Simulation summary

According to r2SCAN meta-GGA, Mg7Al3 (C2/m) has an aluminum 3p density of states at the Fermi energy per eV per aluminum atom of 0.51.